Simulation summary

When Ga-site Cd (Cd(Ga)) (site 1 of 2) in In₃Ga₂AlN₆ (#146) (1 out of 4) is calculated with SevenNet-l3i5 (machine-learned potential), the substitution energy is 2.1 eV.